HSE06 gives Mg$_{2}$Rh$_{2}$Si(100) surface in P4/mbm (slab thickness = 12.1 Å) a density of states within about 0.2 eV of the Fermi level of 0.438 states/eV per atom.

AM05 predicts that Mn4GaAl5 in C2/m has a density of states within about 0.2 eV of the Fermi level of 0.599 states/eV per atom, a spin polarisation near the Fermi level of -26.95 % and a largest spin moment on one atom of 2.456 μB.